With r2SCAN meta-GGA, we obtain for strontium sulfoapatite (Sr$_{10}$(PO$_{4}$)$_{6}$S) an electronic permittivity of 2.86, an ionic permittivity of 8.56, a refractive index of 1.69, a birefringence of 0.006, a reflectance below the gap of 0.066 and an electronic polarisability of 55.1 Å³ per formula unit.
With HSE06 hybrid DFT, we obtain for KYTe$_{2}$ [R$\bar{3}$m, No. 166] an electronic permittivity of 5.71, a refractive index of 2.39, a birefringence of 0.344, a reflectance below the gap of 0.168 and an electronic polarisability of 20.4 Å³ per formula unit.
Calculations on CdZnSe$_{2}$ [Pmn2$_{1}$, No. 31] with r2SCAN and r2SCAN+rVV10 yield an electronic permittivity of 6.39, an ionic permittivity of 3.17, a refractive index of 2.53, a birefringence of 0.026, a reflectance below the gap of 0.187 and an electronic polarisability of 15.5 Å³ per formula unit.
With r2SCAN meta-GGA, we obtain for BaAgGaF$_{6}$ [P312, No. 149] (remark: has imaginary modes) an electronic permittivity of 2.23, a refractive index of 1.49, a birefringence of 0.031, a reflectance below the gap of 0.039, an electronic polarisability of 10.6 Å³ per formula unit and a highest polar longitudinal frequency of 522 cm-1.
Calculations on Ba$_{2}$GeAs$_{2}$ [P2$_{1}$/c, No. 14] with r2SCAN and r2SCAN+rVV10 yield an electronic permittivity of 10.2, an ionic permittivity of 6.66, a refractive index of 3.19, a birefringence of 0.270, a reflectance below the gap of 0.273 and an electronic polarisability of 28.0 Å³ per formula unit.
With HSE06 hybrid DFT, we obtain for BaNi$_{2}$(PO$_{4}$)$_{2}$ [R$\bar{3}$, No. 148] an electronic permittivity of 3.07, a refractive index of 1.75, a birefringence of 0.036, a reflectance below the gap of 0.075 and an electronic polarisability of 15.2 Å³ per formula unit.
With HSE06 hybrid DFT, we obtain for BaP$_{4}$Te$_{2}$ [Pnma, No. 62] an electronic permittivity of 9.19, a refractive index of 3.03, a birefringence of 0.498, a reflectance below the gap of 0.254 and an electronic polarisability of 33.4 Å³ per formula unit.
With HSE06 hybrid DFT, we obtain for MgZn$_{3}$S$_{4}$ [I$\bar{4}$2m, No. 121] an electronic permittivity of 4.74, a refractive index of 2.18, a birefringence of 0.001, a reflectance below the gap of 0.137 and an electronic polarisability of 21.5 Å³ per formula unit.
With r2SCAN and r2SCAN+rVV10, we obtain for anorpiment (As2S3) [P-1] an electronic permittivity of 6.24, an ionic permittivity of 1.85, a refractive index of 2.50, a birefringence of 0.389, a reflectance below the gap of 0.183 and an electronic polarisability of 18.7 Å³ per formula unit. Experimentally, As2S3 (P21/c) has an electronic permittivity of 7.5. Experimentally, As2S3 (amorphous) has a refractive index of 2.4 (infrared). Experimentally, As2S3 (orpiment, P21/c) has a size of the birefringence of 0.6 (at 589 nm).
Calculations on CuAuF$_{5}$ [C2/c, No. 15] with HSE06 hybrid DFT yield an electronic permittivity of 2.78, a refractive index of 1.67, a birefringence of 0.226, a reflectance below the gap of 0.062 and an electronic polarisability of 8.09 Å³ per formula unit.
With r2SCAN meta-GGA, we obtain for Tm$_{3}$Au$_{3}$Sb$_{4}$ [I$\bar{4}$3d, No. 220] an electronic permittivity of 23.0, an ionic permittivity of 8.74, a refractive index of 4.80, a birefringence of 0.000, a reflectance below the gap of 0.429 and an electronic polarisability of 49.6 Å³ per formula unit.
Calculations on Ag$_{2}$SiS$_{3}$ [C2/c, No. 15] with r2SCAN meta-GGA yield an electronic permittivity of 6.46, an ionic permittivity of 6.90, a refractive index of 2.54, a birefringence of 0.348, a reflectance below the gap of 0.189 and an electronic polarisability of 19.8 Å³ per formula unit.
Calculations on Y$_{2}$MoO$_{6}$ [P4$_{2}$/mnm, No. 136] with HSE06 hybrid DFT yield an electronic permittivity of 4.52, a refractive index of 2.13, a birefringence of 0.072, a reflectance below the gap of 0.130 and an electronic polarisability of 15.6 Å³ per formula unit.
With r2SCAN meta-GGA, we obtain for BiNb3(PO4)6 [R3] an electronic permittivity of 3.41, an ionic permittivity of 8.46, a refractive index of 1.85, a birefringence of 0.036, a reflectance below the gap of 0.088 and an electronic polarisability of 52.9 Å³ per formula unit.
With r2SCAN+U and HSE06, we obtain for Cr3B7O13Br [F-43c] an electronic permittivity of 3.37, an ionic permittivity of 5.84, a refractive index of 1.83, a birefringence of 0.000, a reflectance below the gap of 0.087 and an electronic polarisability of 23.6 Å³ per formula unit.
With HSE06 hybrid DFT, we obtain for Lu$_{2}$SiO$_{5}$ [P2$_{1}$/c, No. 14] an electronic permittivity of 3.34, a refractive index of 1.83, a birefringence of 0.023, a reflectance below the gap of 0.086 and an electronic polarisability of 10.2 Å³ per formula unit. Experiment gives Lu2SiO5 (C2/c) a refractive index of 1.82.
Calculations on MgMn$_{2}$O$_{4}$ [I4$_{1}$/amd, No. 141] with r2SCAN+U and HSE06 yield an electronic permittivity of 4.08, an ionic permittivity of 5.99, a refractive index of 2.02, a birefringence of 0.242, a reflectance below the gap of 0.114 and an electronic polarisability of 9.26 Å³ per formula unit.
With r2SCAN+U and HSE06, we obtain for ZnFeRhO$_{4}$ [Imma, No. 74] an electronic permittivity of 5.23, an ionic permittivity of 8.12, a refractive index of 2.29, a birefringence of 0.108, a reflectance below the gap of 0.153 and an electronic polarisability of 10.6 Å³ per formula unit.
With HSE06 hybrid DFT, we obtain for LiBaF3 [Pm-3m] an electronic permittivity of 2.44, a refractive index of 1.56, a birefringence of 0.000, a reflectance below the gap of 0.048 and an electronic polarisability of 4.88 Å³ per formula unit. In experiments on LiBaF3 (Pm-3m), the refractive index is 1.64 (at 193 nm).
With r2SCAN and r2SCAN+rVV10, we obtain for HgCdTe2 [Pnma] an electronic permittivity of 7.66, an ionic permittivity of 3.38, a refractive index of 2.77, a birefringence of 0.502, a reflectance below the gap of 0.220 and an electronic polarisability of 26.4 Å³ per formula unit.
With HSE06 hybrid DFT, we obtain for PdF$_{4}$ [Fdd2, No. 43] an electronic permittivity of 3.28, a refractive index of 1.81, a birefringence of 0.195, a reflectance below the gap of 0.083 and an electronic polarisability of 6.44 Å³ per formula unit.
With HSE06 hybrid DFT, we obtain for Tl$_{2}$V$_{8}$O$_{21}$ [C2/m, No. 12] an electronic permittivity of 5.07, a refractive index of 2.25, a birefringence of 0.339, a reflectance below the gap of 0.148 and an electronic polarisability of 55.8 Å³ per formula unit.
Calculations on Sr$_{4}$TeS$_{3}$ [R$\bar{3}$m, No. 166] with r2SCAN and r2SCAN+rVV10 yield an electronic permittivity of 4.66, an ionic permittivity of 5.84, a refractive index of 2.16, a birefringence of 0.022, a reflectance below the gap of 0.135 and an electronic polarisability of 30.9 Å³ per formula unit.
With r2SCAN and HSE06, we obtain for Ba$_{2}$YCu$_{2}$InO$_{7}$ [P4/mmm, No. 123] (remark: has imaginary modes) an electronic permittivity of 4.65, a refractive index of 2.16, a birefringence of 0.150, a reflectance below the gap of 0.134, an electronic polarisability of 24.1 Å³ per formula unit and a highest polar longitudinal frequency of 682 cm-1.